First-principles data

1. PbMg3S4 in No. 160, at 4.5 GPa: PBEsol change in cell volume -7.418 %
2. ordered In0.2Ga0.8N in No. 160, (0001) in-plane biaxial strain of +1.5%: LDA electron effective mass 0.12 m₀
3. ordered Ta0.5Nb0.5WS4 in No. 65, strained +1.5% in shear between [001] and [100]: PBE density of states N(E) averaged over approximately EF ± 0.4 eV 0.436 states/eV per atom
4. TaZrN2 in P-6m2: PET-OMat-S (machine-learned potential) ΔEf -1.34 eV per atom
5. InSbSeTe2 in No. 160: LDA lowest Γ-point phonon frequency excluding acoustic modes (imaginary reported as negative) 50.41 cm⁻¹
6. CsCaH3 in No. 221, (111) in-plane biaxial strain of -1%: LDA static dielectric constant 9.8
7. Hf3NbO8 in No. 38, +2.25% biaxial strain in (001), no Poisson relaxation: r2SCAN (remark: doubtful) density of states N(E) averaged over approximately EF ± 0.4 eV 0.293 states/eV per atom
8. Ta6CN2 in P312, +1.6% biaxial strain in the (10-10) plane, other dimensions held: r2SCAN+rVV10 density of states N(E) averaged over approximately EF ± 0.2 eV 0.296 states/eV per atom
9. AlB6N7 in No. 42, at 1 GPa: PBE+D3(BJ) direction-averaged hole mass mh (harmonic mean) 1.151 m₀
10. ordered Ga0.5Al0.5P in No. 160, strained +3.6% in shear between [0001] and [1-100]: PBEsol average nearest-neighbour interatomic distance 2.292 angstrom, shortest bond length from Al to its first coordination sphere 2.371 angstrom, longest center-to-vertex distance in the Al coordination polyhedron 2.508 angstrom
11. TiTa2NbO8 in No. 71, at 4 GPa: r2SCAN unit-cell parameter a 5.881 angstrom, unit-cell parameter b 6.768 angstrom, c-axis lattice parameter 6.834 angstrom, calculated density 7.700 g/cm3, average nearest-neighbour interatomic distance 1.995 angstrom, shortest bond length from O to its first coordination sphere 1.986 angstrom
12. Cd2ZnS3 in No. 119: PET-OMat-S (machine-learned potential) mean atomic volume 24.0 Å^3/atom